DFT results

## Co4CuGa5 (P4/mmm, no. 123), (110) surface, 4.0 Å film
PBEsol results
surface formation energy: 1.67 J/m2

## Co5CuAl6 (Cmmm, no. 65), (010) surface, 18.2 Å film
LDA results
remark: doubtful: it includes the strain energy of another functional's geometry
surface formation energy: 2.36 J/m2

## Ca2AuGa (P4/mmm, no. 123), (110) surface, 7.6 Å film
HISS+SOC results
remark: doubtful: it includes the strain energy of another functional's geometry
surface formation energy: 0.72 J/m2

## Ag2Se (Pnma), (010) surface, 4.8 Å film
r²SCAN results
surface formation energy: 0.30 J/m2

## FeAsTe (P21/c, no. 14), (010) surface, 12.1 Å film
r²SCAN results
surface formation energy: 1.05 J/m2

## ZnO (zinc monoxide) (Pbca, no. 61), (100) surface, 8.2 Å film
HSEsol results
remark: doubtful: it includes the strain energy of another functional's geometry
surface formation energy: 0.66 J/m2

## Rh8Sn (I4/mmm, no. 139), (110) surface, 11.5 Å film
LDA (VWN) results
remark: doubtful: it includes the strain energy of another functional's geometry
surface formation energy: 2.93 J/m2

## Mg2CdN2 (I4/mmm, no. 139), (110) surface, 4.4 Å film
vdW-DF3-opt1 results
remark: doubtful: it includes the strain energy of another functional's geometry
surface formation energy: 0.78 J/m2

## SrCuRhSb2 (P4/nmm, no. 129), (100) surface, 9.1 Å film
r²SCAN results
surface formation energy: 0.76 J/m2

## TaRh2Zn (I4/mmm, no. 139), (100) surface, 10.2 Å film
HSE06 results
remark: doubtful: it includes the strain energy of another functional's geometry
surface formation energy: 2.57 J/m2

## BaMnP2Se8 (P-3), (10-10) surface, 10.5 Å film
MACE-MPA-0 (machine-learned potential) results
surface formation energy: 0.03 J/m2

## RhPtPd2Ga2 (Pmc21), (110) surface, 7.2 Å film
r²SCAN results
surface formation energy: 1.82 J/m2

## CoNiAs (P-62m, no. 189), (10-10) surface, 20.8 Å film
MACE-MPA-0 (machine-learned potential) results
surface formation energy: 1.28 J/m2

## NaRhSe2 (R-3m, no. 166), (11-20) surface, 3.8 Å film
PET-OMat-S (machine-learned potential) results
surface formation energy: 0.53 J/m2

## BaSr3Sb2O (I4mm, no. 107), (100) surface, 9.9 Å film
BLYP+D3 results
remark: doubtful: it includes the strain energy of another functional's geometry
surface formation energy: 0.90 J/m2

## GaAlB2P4 (Cm, no. 8), (010) surface, 8.7 Å film
r2SCAN+D3(BJ)-ATM results
surface formation energy: 1.14 J/m2